First-principles data

At the hybrid DFT (HSE06) level, orthorhombic AgPt3AlGa (Pmc21) shows a density of states within about 0.4 eV of the Fermi level of 0.256 states/eV per atom.